DFT results

HISS run on CrPtNi3 (C2/m), (100) slab, slab thickness = 12.7 Å finished: computed bandgap = 0.00 eV